Within r²SCAN, D022 Pd3V(100) surface (I4/mmm) (slab thickness = 3.8 Å) (remark: not the ground state) is found to have a magnetization M of 0.6 μB/atom.
Within r²SCAN, CuFe4NiPt3 (Cm) is found to have a magnetization M of 1.5 μB/atom.
Within GGA-PBEsol, the (11-20) surface of CsFeGaF6 (P312) (5.4 Å film) is found to have a magnetization M of 0.4 μB/atom.
Within r²SCAN, MgMn2Rh3(101) surface (P4/mmm) (slab thickness = 11.4 Å) is found to have a magnetization M of 1.5 μB/atom.
Within GGA-PBEsol, CoInNi2Sb(11-20) surface (P-6m2) (slab thickness = 8.2 Å) is found to have a magnetization M of 0.2 μB/atom.
Cu4MnSe4(001) surface (I-42m) (slab thickness = 11.1 Å) was studied in HSE06, where its magnetization M equals 0.3 μB/atom.
Al2MnO8W (Cmmm) was studied in TASK, where its magnetization M equals 0.2 μB/atom.
Al3CrGe2La3(10-10) surface (P-62m) (slab thickness = 12.4 Å) was studied in GGA-PBEsol, where its magnetization M equals 0.3 μB/atom.
Within GGA-PBEsol, double perovskite Ca2CoO6Te(010) surface (slab thickness = 8.4 Å) is found to have a magnetization M of 0.4 μB/atom.
Within r²SCAN, Co4Cr(001) surface (I4/m) (slab thickness = 6.9 Å) (remark: doubtful: the cells may be in different spin or electronic states, so their differences needn't come from the stated change) is found to have a magnetization M of 1.8 μB/atom.
Within r²SCAN, Co4Mn (I4/m) is found to have a magnetization M of 2.1 μB/atom.
Se6TlU2(100) surface (Immm) (slab thickness = 7.8 Å) was studied in LDA, where its magnetization M equals 0.4 μB/atom.
Within r²SCAN, Sc2V3O8 (C2/m) is found to have a magnetization M of 0.4 μB/atom.
The (11-20) surface of SmCuSi (P63/mmc) (4.1 Å film) was studied in GGA-PBEsol, where its magnetization M equals 1.9 μB/atom.
Within GGA-PBEsol, a (0001) film of MnAu3 (about 9 Å thick, with Pt for the outermost Au) is found to have a magnetization M of 1.1 μB/atom.
Within PBEsol+SOC, RhSm (Pm-3m) is found to have a magnetization M of 2.7 μB/atom.